Simulation summary

Calculations on VCo3 in I4/mmm with PBEsol yield an E_f of -0.15 eV atom⁻¹.